We ran r²SCAN+rVV10 on AgIn3As2Se2 [#115] and found that its bulk modulus is 56 GPa.
When the (103) surface plane of Sr2TeF2 [#139] is calculated with DFT-r2SCAN, the ionization energy is 3.4 eV.
We ran r²SCAN+rVV10 on ScTe2 [#164] and found that its formation energy is -1.0 eV per atom.
We ran r²SCAN+U on MgFeGaO4 [#91] and found that its bulk modulus is 191 GPa.